DFT results

BaBe₂N₂ (space group I4/mcm) was studied in r²SCAN, where its magnetic moment equals 0.00 μ_B/atom. Within HSE, Zr₅Os₄Cu (space group P4/nmm) is found to have a calculated bandgap energy of 0.00 eV. Within the Bethe-Salpeter equation (on r2SCAN's bands), LuAl(BO₃)₂ (space group R-3) (gap: G0W0) is found to have a BSE binding energy of the lowest singlet exciton of 2.795 eV, a first bright exciton energy above S1 of 226 meV, an energy of the first non-dark singlet exciton relative to the lowest singlet of 111 meV, a first bright exciton's total oscillator strength of 0.18 per nm³, a f_osc (first bright exciton, optimal polarization) of 0.3 per nm³ and an exciton singlet–triplet splitting of 347.2 meV. RbAlF₄ (space group P4/mmm) was studied in r²SCAN, where its formation energy equals -3.57 eV per atom. Be₉BO₉N (space group Cm) was studied in r²SCAN, where its volume equals 6.8 Å3/atom. Within r²SCAN, Lu₂Co₂Sn (space group P4/mbm) (remark: the magnetic order is undecided) is found to have a magnetic moment of 0.00 μ_B/atom. Ba₂CoMnO₆ (space group C2/m) was studied in r2SCAN+U, where its formation energy equals -2.21 eV per atom. Within GGA-PBEsol, rhombohedral perovskite LaCoO₃ is found to have a D_calc of 7.56 g/cm3 and a DOS at EF of 0.32 per eV per atom. In experiments on it, the density is 7280 kg/m³ (298 K, from lattice constants). Sr₂NiUO₆ (space group R-3) was studied in r2SCAN+U, where its magnetic moment equals 0.00 μ_B/atom. Within r²SCAN, AuCu3-type ThSn₃ is found to have a D_calc of 9.15 g/cm3, an E_hull (compound itself excluded from the hull) of 15 meV per atom, an atomisation energy per atom of 4.35 eV per atom and a DOS at EF of 0.69 per eV per atom. Measurements on it find a density of 9.3 g/cm³ (L12, 298 K, X-ray powder diffraction). Within GGA-PBE, Zr₂NiSb₄ (space group P-4m2) is found to have a magnetic moment of 0.00 μ_B/atom. NbTcB (space group Pmma) was studied in the RPA on formation and cohesion (on PBEsol's orbitals), where its RPA-calculated E_form equals -0.62 eV per atom.